DFT results

revM11 gives cubic Zn₃HgS₄ in P-43m (atomic ordering with P-43m symmetry) a theoretical VBM–CBM gap of 7.07 eV.